Computed values

| crystal | space group | system | functional | calculated smallest valence-to-conduction band gap at the same k-point [eV] |
|---|---|---|---|---|
| monoclinic HfZrPtS6 | Cm | on the lattice of HfZrPtSe6 | LDA | 1.258 |
| C4H4GaI3N2 | P-1 | -0.8% biaxial strain in the (001) plane | LDA | 2.117 |
| monoclinic GaBr2I | C2/m | at 2 GPa | optB88-vdW | 2.615 |
| trigonal ordered InTe0.25Se0.5S0.25 | P3m1 | - | PBEsol+D3(BJ) | 0.275 |
| chlorothiazide form I (C7H6ClN3O4S2) | - | +1.5% biaxial strain in the (001) plane, other dimensions held | DD-r2SCANH | 6.327 |
| monoclinic ordered In0.4Ga0.6P0.8As0.2 | Cm | - | r2SCAN | 1.246 |
| monoclinic C2H4O2SSe | Pc | at 3 GPa | RS-DDH | 5.380 |
| KLaZr2O6 | C2/m | - | optB88-vdW | 3.737 |
| trigonal Hg3Zn3Se4Te2 | P3m1 | - | HSEsol | 0.437 |
| triclinic C22H10Cl4N2 | P-1 | - | sX-LDA | 1.692 |
| monoclinic C4H6O4 | P21/c | - | r2SCAN+D3(BJ) | 3.836 |
| monoclinic ordered Ag2Al0.5Ga0.5BS4 | C2 | - | LDA | 1.760 |